Computed values

crystal, symmetry, theory, remark, ω_max(Γ) [cm-1]
BaLiSi, P63/mmc, GGA-PBEsol, without LO-TO splitting, 312